Crystal  Space group  System  Functional  Result
Hf3ZrO8  P2, #3  (021) facet  r²SCAN  surface formation energy 1.59 J m-2
BaRuO4  I41/a, #88  temperature: 300  Boltzmann equation in the hybrid HSE06  mean relative phonon linewidth at room temperature (BTE, HSE06) 4.17 %; proportion of lattice thermal conductivity due to interband phonon tunnelling at room temperature (Boltzmann transport, HSE06) 17.71 %